Computed values

formula; symmetry; system; functional; result
tetragonal Ga₂CoMn; I4/mmm; Al on the Ga site (Al_Ga), 1 in 16; GGA-PBEsol; "lattice parameter a 3.858 Å; cell length c 6.563 Å; doped-site bond distance d_avg, averaged over the 12 nearest neighbours 2.597 Å; relative change in volume per atom -0.121 %"
tetragonal ZnPt₄Sc₅; P4/mmm; Au on the Pt site (Au_Pt) (next to 5 Pt, 8 Sc and 1 Zn), 1 in 16; r2SCAN meta-GGA; "lattice parameter a 3.359 Å; cell length c 15.86 Å; doped-site bond distance d_avg, averaged over the 14 nearest neighbours 3.064 Å; relative change in volume per atom 0.445 %"
hexagonal MnLa₄OSe₆; P6₃mc; S on the Se site (S_Se) (5-fold site), 1 in 12; GGA-PBEsol; "lattice parameter a 9.649 Å; cell length c 6.993 Å; doped-site bond distance d_avg, averaged over the 5 nearest neighbours 2.818 Å; relative change in volume per atom -0.791 %"
Nb2IrRh; P4/mmm; -; r2SCAN meta-GGA; "lattice parameter a 4.039 Å; cell length c 3.858 Å"
orthorhombic InCuSrS₃; Cmcm; -; r2SCAN meta-GGA; "lattice parameter a 3.887 Å; unit cell dimension b 12.73 Å; cell length c 10.11 Å; mass per unit volume 4.807 g cm⁻³; avg. NN distance r_NN 2.496 Å; avg. NN distance (S) 2.342 Å"
Y8Ge5Sn; I-4; Al substituting for Ge (site 1 of 2), 20% Al; r2SCAN meta-GGA; "lattice parameter a 9.000 Å; cell length c 8.911 Å; doped-site bond distance d_avg, averaged over the 8 nearest neighbours 3.128 Å; relative change in volume per atom 1.423 %"
YCu3P2; P-3m1; -; r2SCAN meta-GGA; "lattice parameter a 3.953 Å; cell length c 6.599 Å; mass per unit volume 6.349 g cm⁻³; avg. NN distance r_NN 2.456 Å; shortest nearest-neighbor distance 2.343 Å"
HgZn2Se3; P3m1; In substituting for Zn (site 4 of 4), 1 in 12; r2SCAN meta-GGA; "lattice parameter a 4.132 Å; cell length c 20.63 Å; doped-site bond distance d_avg, averaged over the 4 nearest neighbours 2.700 Å; relative change in volume per atom 2.178 %"